Calculated properties

Crystal & Space group & Case & Theory & IP [eV] & observed \\
\hline
Be2GeO4 (0 1 1) surface & Pnma & - & r²SCAN & 7.45 & - \\
cubic perovskite potassium metatantalate (1 0 0) surface & - & - & r²SCAN & 4.65 & - \\
chalcopyrite CuBS2 (1 1 0) surface & - & - & r²SCAN & 5.54 & - \\
copper thiogallate (CuGaS2) & Pna21 & (0 1 0) facet & r²SCAN & 5.42 & - \\
Ag3TaS4 (1 0 0) surface & Pnma & - & r2SCAN+rVV10 & 6.02 & - \\
TlYSiO4 (0 1 0) surface & Pnma & - & r²SCAN & 5.61 & - \\
NiSO4 & Cmcm & (112) surface & r²SCAN & 7.75 & - \\
beta-TeO2 & Pbca & (001) surface & r2SCAN+rVV10 & 6.08 & - \\
Bi2Ti2O7 & P41212 & (100) surface & r²SCAN & 6.19 & - \\
PtWO4 & Pnma & (001) surface & r2SCAN+U & 6.27 & - \\
chalcopyrite-type LiPN2 (1 1 0) surface & - & - & r²SCAN & 6.32 & - \\
NaYCd2Te2Se2 & P-3m1 & (01-12) surface & r2SCAN+rVV10 & 4.88 & - \\
CaSb2S4 (0 0 1) surface & C2/m & - & r2SCAN+rVV10 & 5.69 & - \\
Sr2CdSb2 (1 3 0) surface & Cmc21 & - & r2SCAN+rVV10 & 3.42 & - \\
BPH4 (1 0 0) surface & Pmmn & - & r2SCAN+rVV10 & 6.40 & - \\
KZn4As2P (0 0 1) surface & P4/mmm & - & r²SCAN & 1.96 & - \\
LaBiO2Te (1 1 0) surface & Cmcm & - & r2SCAN+rVV10 & 4.82 & - \\
Mg4P6N12Te (1 1 0) surface & I-43m & - & r²SCAN & 5.23 & - \\
AgZn2InTe4 & I-42m & (102) surface & r2SCAN+rVV10 & 5.35 & - \\
BaCdSnP2 (0001) surface & R-3m & - & r²SCAN & 4.60 & - \\
Cu2AuVSe4 (0 0 1) surface & P-42m & - & r²SCAN & 4.73 & - \\
Li6BeO4 (3 1 -2) surface & C2/c & - & r²SCAN & 4.12 & - \\
Li2Ba2(SO4)3 (1 0 0) surface & P213 & - & r²SCAN & 7.17 & - \\
HfSn3O8 (2 0 -1) surface & P2/m & - & r²SCAN & 7.76 & - \\
Li2Ca5Si4S8 (0001) surface & P-3m1 & - & r2SCAN+rVV10 & 3.75 & - \\
Ba3Ir2O9 (0001) surface & P63/mmc & - & r²SCAN & 4.82 & - \\
thallium gallium ditelluride (TlGaTe2) & I4/mcm & (1 1 0) facet & r²SCAN & 4.60 & - \\
BeNb2SiO8 (1 0 0) surface & I-4m2 & - & r²SCAN & 7.81 & - \\
zinc blende mercury(II) selenide (1 0 0) surface & - & - & r2SCAN+rVV10 & 5.52 & HgSe (F-43m): ionisation energy = 5.8 eV (photoelectric threshold) \\
cadmium dichloride (CdCl2) & P-3m1 & (0001) facet & r2SCAN+rVV10 & 8.34 & - \\
Li2BeTe2 & I-42d & (110) surface & r²SCAN & 5.76 & - \\
CuAu-ordered InAlAs2 (1 1 2) surface & - & - & r2SCAN+rVV10 & 5.41 & - \\